Computed values

compound & case & method & remark & adsorbate binding energy Eb (more negative = stronger binding) [eV] \\
\hline
SiPh(OMe)3 adsorbed on α-cristobalite SiO2(101) with 4.9 single silanols per nm² & non-dissociative adsorption, θ = 0.61 nm⁻² & HSE06-D3//r2SCAN+rVV10 & the same calculation in r2SCAN+rVV10 missed its lab check & -1.16 \\